Computed values

Zr<sub>2</sub>Mg<sub>2</sub>C in #166 by DFT-r2SCAN -> Zr 4d partial density of states at the Fermi level per eV per Zr atom 0.55, C 2p partial density of states at the Fermi level per eV per C atom 0.10
AlAu<sub>8</sub>Ag<sub>2</sub> in #12 by DFT-r2SCAN -> Ag 4d partial density of states at the Fermi level per eV per Ag atom 0.049, Au 5d partial density of states at the Fermi level per eV per Au atom 0.080, Al 3p partial density of states at the Fermi level per eV per Al atom 0.38
Pd<sub>12</sub>V<sub>3</sub>Nb in #123 by DFT-r2SCAN -> Nb 4d partial density of states at the Fermi level per eV per Nb atom 0.56, V 3d partial density of states at the Fermi level per eV per V atom 1.15, Pd 4d partial density of states at the Fermi level per eV per Pd atom 0.16
CuMg<sub>2</sub>La in #63 by DFT-r2SCAN -> La 5d partial density of states at the Fermi level per eV per La atom 1.18, La 4f partial density of states at the Fermi level per eV per La atom 0.095, Cu 3d partial density of states at the Fermi level per eV per Cu atom 0.046